When InAl7N8 (Cm) is calculated with r2SCAN, the average linear coefficient of thermal expansion (CTE) at 200 K is 1.8 ×10⁻⁶ K⁻¹, the average linear coefficient of thermal expansion (CTE) at 300 K is 3.2 ×10⁻⁶ K⁻¹, the average linear coefficient of thermal expansion (CTE) at 400 K is 4.2 ×10⁻⁶ K⁻¹, the average linear coefficient of thermal expansion (CTE) at 500 K is 4.8 ×10⁻⁶ K⁻¹, the average linear coefficient of thermal expansion (CTE) at 700 K is 5.4 ×10⁻⁶ K⁻¹ and the average linear coefficient of thermal expansion (CTE) at 1000 K is 5.7 ×10⁻⁶ K⁻¹. We ran r2SCAN on β-triboron silicide and found that its average linear coefficient of thermal expansion (CTE) at 1000 K is 6.8 ×10⁻⁶ K⁻¹ and its average linear coefficient of thermal expansion (CTE) at 1300 K is 7.0 ×10⁻⁶ K⁻¹.